Calculated properties

At the PET-OMAD-S (machine-learned potential) level, cubic HfAu₂Al (No. 225) shows a ΔHf of -0.5 eV per atom.
According to r²SCAN+SOC, hexagonal TaTiC₂ (No. 187) has a ΔHf of -0.8 eV per atom.
At the MACE-MPA-0 (machine-learned potential) level, tetragonal TaAl (No. 123) shows a ΔHf of -0.2 eV per atom. In the lab, TaAl (phase not stated) shows a formation enthalpy of -19.2 kcal/mol (298 K).
According to MACE-MPA-0 (machine-learned potential), rhombohedral Ag₂Cd (No. 166) has a ΔHf of 0.0 eV per atom.
At the rev-vdW-DF2 level, tetragonal Sr₂ZnAs₂ (No. 139) shows a ΔHf of -0.9 eV per atom.
At the LDA level, TaZr2NbN4 (P-6m2) shows a ΔHf of -1.8 eV per atom.
At the r2SCAN level, hexagonal Ta₂VN₃ (No. 187) shows a ΔHf of -1.3 eV per atom.
According to PBEsol, NiCuSn (I4mm) has a ΔHf of -0.1 eV per atom.
At the PET-OMAD-S (machine-learned potential) level, cubic KNa₃I₄ (No. 221) shows a ΔHf of -1.4 eV per atom.
At the PET-OMAD-S (machine-learned potential) level, hexagonal rhenium diboride (No. 194) shows a ΔHf of -0.5 eV per atom.
At the PET-OMat-S (machine-learned potential) level, trigonal Zr₂TaC₃ (No. 164) shows a ΔHf of -0.9 eV per atom.
At the MACE-MPA-0 (machine-learned potential) level, ScInN2 (P3m1) shows a ΔHf of -0.8 eV per atom.
According to PET-OMat-S (machine-learned potential), cubic Laves phase CaNi₂ has a ΔHf of -0.2 eV per atom.
At the PET-OMAD-S (machine-learned potential) level, tetragonal IrCuGa₂ (No. 123) shows a ΔHf of -0.2 eV per atom.
At the PET-OMAD-S (machine-learned potential) level, hexagonal PtCuAl₂ (No. 187) shows a ΔHf of -0.4 eV per atom.
At the SevenNet-0 (machine-learned potential) level, tetragonal NbWC (No. 129) shows a ΔHf of -0.4 eV per atom.
According to rev-vdW-DF2, Ta3HfC4 (I4/mmm) has a ΔHf of -0.8 eV per atom.
At the PBEsol level, CdZnO2 (I41/amd) shows a ΔHf of -1.2 eV per atom.
At the PET-OMAD-S (machine-learned potential) level, cubic RuCuAl (No. 216) shows a ΔHf of 0.2 eV per atom.
According to LDA, tetragonal YGaN₂ (No. 115) has a ΔHf of -1.1 eV per atom.
According to SCAN, Cu3Au-type HfRh₃ has a ΔHf of -0.8 eV per atom.
According to PBE, tetragonal lithium calcium silicate (No. 121) has a ΔHf of -2.7 eV per atom.
According to SevenNet-l3i5 (machine-learned potential), WRuN (R3m) has a ΔHf of 0.2 eV per atom.
At the PBE level, hexagonal yttrium monotelluride (No. 187) shows a ΔHf of -1.3 eV per atom.